DFT results

At the EAM (force field) level, Fe5Co4Pt2Ni3 (P4mm) (+3% uniaxial strain along [001], other dimensions held) shows an energy relative to the unstrained cell of 7.015 meV/atom and a uniaxial stress, positive in tension of 6.369 GPa.

At the MACE-MPA-0 (machine-learned potential) level, Ni3Sn2Bi2 (Cm) (-3% biaxial strain in the (010) plane) shows an energy relative to the unstrained cell of 13.84 meV/atom and a mean in-plane stress, positive in tension of -4.008 GPa.

At the SevenNet-0 (machine-learned potential) level, RuCo2Ni2Si10 (I4mm) (-2.25% biaxial strain in the (001) plane, other dimensions held) shows an energy relative to the unstrained cell of 13.61 meV/atom and a mean in-plane stress, positive in tension of -7.582 GPa.

According to SevenNet-l3i5 (machine-learned potential), MgZnO2 (P3m1) (+3% biaxial strain in the (0001) plane, other dimensions held) has an energy relative to the unstrained cell of 18.86 meV/atom and a mean in-plane stress, positive in tension of 7.681 GPa.